- SrZnSi2O6 (R-3): SOGGA calculated minimum direct band gap 3.976 eV